{"compound": "In2Ga3BN6", "space_group": "P3m1", "method": "RPBE", "harmonic mean of the directional hole effective masses [mₑ]": 0.424}